Simulation summary

- In₃Te (space group #166): r²SCAN+rVV10 band center ε_5p − EF of occupied Te states -3.31 eV
- CdSnSbAs (space group #24): r²SCAN+rVV10 band center ε_5s − EF of occupied Sb states -9.32 eV, Sb 5p orbital occupancy per atom 3.8, band center ε_5p − EF of occupied Sb states -2.44 eV, As 4s orbital occupancy per atom 1.7, band center ε_4s − EF of occupied As states -11.03 eV, As 4p orbital occupancy per atom 4.0
- La₈Sb₃Te₄S (space group #166): r²SCAN+rVV10 band center ε_5p − EF of occupied Sb states -2.47 eV, Te 5s orbital occupancy per atom 1.6, band center ε_5s − EF of occupied Te states -12.05 eV, Te 5p orbital occupancy per atom 4.4, band center ε_5p − EF of occupied Te states -3.80 eV, S 3p orbital occupancy per atom 4.6
- Sc4C2BiSb (space group P-6m2): r²SCAN band center ε_6p − EF of occupied Bi states -3.21 eV, Sb 5s orbital occupancy per atom 1.7, band center ε_5s − EF of occupied Sb states -9.70 eV, Sb 5p orbital occupancy per atom 3.6, band center ε_5p − EF of occupied Sb states -3.15 eV
- Na₃AmSb₂ (space group #164): r²SCAN+rVV10 band center ε_5p − EF of occupied Sb states -1.48 eV
- TiTaCAs (space group #187): r²SCAN band center ε_4s − EF of occupied As states -11.65 eV, As 4p orbital occupancy per atom 3.7, band center ε_4p − EF of occupied As states -3.76 eV
- Hf₄C₂BiSb (space group #187): r²SCAN band center ε_6p − EF of occupied Bi states -3.69 eV, Sb 5s orbital occupancy per atom 1.5, band center ε_5s − EF of occupied Sb states -10.01 eV, Sb 5p orbital occupancy per atom 3.5, band center ε_5p − EF of occupied Sb states -3.49 eV
- BaYPdS₃ (space group #63): r²SCAN band center ε_3p − EF of occupied S states -2.86 eV
- PuIBr (space group C2/m): r²SCAN+rVV10 band center ε_4p − EF of occupied Br states -5.08 eV
- LaMn2SiC (space group Cmcm): r²SCAN band center ε_3p − EF of occupied Si states -2.98 eV, C 2p orbital occupancy per atom 3.3, band center ε_2p − EF of occupied C states -3.14 eV
- Sn₆PTe₃S₂ (space group #12): r²SCAN+rVV10 band center ε_5s − EF of occupied Te states -11.45 eV, Te 5p orbital occupancy per atom 4.3, band center ε_5p − EF of occupied Te states -2.99 eV, S 3p orbital occupancy per atom 4.6, band center ε_3p − EF of occupied S states -3.53 eV
- U₃Np₂P₂ (space group #12): r²SCAN band center ε_5f − EF of occupied Np states -0.98 eV, P 3p orbital occupancy per atom 3.1, band center ε_3p − EF of occupied P states -3.64 eV
- Ag₂InSnTe₄ (space group #121): r²SCAN+rVV10 band center ε_5s − EF of occupied Sn states -7.30 eV, Sn 5p orbital occupancy per atom 2.0, Te 5s orbital occupancy per atom 1.8, band center ε_5s − EF of occupied Te states -11.83 eV, Te 5p orbital occupancy per atom 4.5, band center ε_5p − EF of occupied Te states -3.19 eV
- La4BiPS2 (space group P2/m): r²SCAN+rVV10 band center ε_6p − EF of occupied Bi states -2.15 eV, P 3p orbital occupancy per atom 3.8, band center ε_3p − EF of occupied P states -2.52 eV, S 3p orbital occupancy per atom 4.6, band center ε_3p − EF of occupied S states -4.38 eV
- InTi₄Te₈ (space group #166): r²SCAN+rVV10 band center ε_5s − EF of occupied Te states -11.45 eV, Te 5p orbital occupancy per atom 4.4, band center ε_5p − EF of occupied Te states -3.04 eV
- InV₄Te₈ (space group #216): r²SCAN+rVV10 band center ε_5s − EF of occupied Te states -11.21 eV, Te 5p orbital occupancy per atom 4.4, band center ε_5p − EF of occupied Te states -2.83 eV